formula, space group, functional, result
orthorhombic Sc2Nb3Si4, Pnma, r²SCAN, first-neighbor distance r(Si–Si) 2.42 Å; distance between the nearest niobium and silicon atoms 2.57 Å; distance between the nearest scandium and silicon atoms 2.73 Å
orthorhombic LaCu5Al7, Imm2, r²SCAN, distance between the nearest copper and aluminum atoms 2.52 Å; first-neighbor distance r(Cu–Cu) 2.54 Å; first-neighbor distance r(Al–Al) 2.63 Å; distance between the nearest lanthanum and aluminum atoms 3.04 Å
tetragonal Fe2BiO, I41/amd, r²SCAN, distance between the nearest iron and oxygen atoms 1.90 Å; distance between the nearest iron and bismuth atoms 3.12 Å
rhombohedral Ba2AcNbO6, R-3, r²SCAN, distance between the nearest niobium and oxygen atoms 2.01 Å; distance between the nearest actinium and oxygen atoms 2.47 Å; distance between the nearest barium and oxygen atoms 2.69 Å
Tl2TmYS4, P2/m, r2SCAN+rVV10, distance between the nearest thulium and sulfur atoms 2.71 Å; distance between the nearest yttrium and sulfur atoms 2.74 Å; distance between the nearest thallium and sulfur atoms 3.19 Å
pyrite-type CdS2, -, r²SCAN, first-neighbor distance r(S–S) 2.08 Å; distance between the nearest cadmium and sulfur atoms 2.71 Å
trigonal CaRuVO6, P-31c, r²SCAN, distance between the nearest vanadium and oxygen atoms 1.87 Å; distance between the nearest ruthenium and oxygen atoms 1.94 Å; distance between the nearest calcium and oxygen atoms 2.37 Å
VFe8, I4/mmm, r²SCAN, first-neighbor distance r(Fe–Fe) 2.46 Å; distance between the nearest vanadium and iron atoms 2.49 Å
Pt2NbAl, P63/mmc, r²SCAN, distance between the nearest platinum and aluminum atoms 2.55 Å; distance between the nearest platinum and niobium atoms 2.80 Å
AgAu6Al2, Amm2, r²SCAN, distance between the nearest gold and aluminum atoms 2.53 Å; distance between the nearest silver and gold atoms 2.84 Å
rhombohedral Ca3TiNb3N8, R-3m, r²SCAN, distance between the nearest titanium and nitrogen atoms 2.09 Å; distance between the nearest niobium and nitrogen atoms 2.12 Å; distance between the nearest calcium and nitrogen atoms 2.40 Å
V2WTe6, C2/m, r2SCAN+rVV10, distance between the nearest vanadium and tellurium atoms 2.62 Å; distance between the nearest tungsten and tellurium atoms 2.75 Å